Computed values

Within HSE06, MgHfSiO5 in C2/c is found to have a calculated Eg^dir of 6.348 eV.
Within PBEsol, Sc2AsSe in P4/mmm is found to have a formation energy of -1.60 eV atom⁻¹.
Within HSE06, Ta2W3Mo4 in P-3m1 (remark: doubtful) is found to have a mean density of states in a window of roughly ±0.2 eV centred on EF of 0.275 states/eV per atom.
NBrCl in P-1 (+1.6% biaxial strain in the (100) plane) was studied in HSE06+D3, where its lowest zone-center optical phonon frequency (negative if imaginary) equals -126.4 cm^-1.
RhPdZnAl in P4mm was studied in HSE06 (remark: doubtful: it includes the strain energy of another functional's geometry), where its formation energy equals -0.99 eV atom⁻¹.
LaLiSTe in R-3m was studied in r²SCAN, where its electron effective mass m* equals 1.32 m₀.
Within PET-OMat-S (machine-learned potential), Ag2InSn3 in Fmm2 is found to have a polycrystalline transverse sound velocity of 1.370 km/s and a θD from elastic constants of 159.4 K.
Within WC, PbB2Se2S2 in C2 is found to have a cell volume per atom of 20.1 Å3/atom.
AgIrS2 in R-3m was studied in HSE06, where its calculated energy gap equals 1.36 eV.
Within PET-MAD-S 1.6 (machine-learned potential), ZrCu2Sn in Fm-3m is found to have a G_Hill of 25.98 GPa, a Young's modulus E in the Hill approximation of 72.67 GPa, an elastic constant C11 of 140.7 GPa, an elastic constant C12 of 108.8 GPa, an elastic constant C44 of 36.04 GPa and a Poisson's ratio (Hill) of 0.399.
InB3N4 in P-43m (-1% biaxial strain in the (111) plane) was studied in HSE06, where its calculated energy gap equals 4.58 eV.
Within HSE06, Zr2GeC in R3m is found to have a bulk elastic modulus of 149 GPa.